Compound  Symmetry  Theory  States at the Fermi level [per eV per atom]
TaMoSi  #189  r2SCAN  0.31
Ru<sub>4</sub>Ga<sub>3</sub>B<sub>2</sub>  #123  r2SCAN  0.26
MoCrFe  #166  r2SCAN  1.16
La<sub>3</sub>Ni<sub>2</sub>Zn<sub>4</sub>  #12  r2SCAN  0.70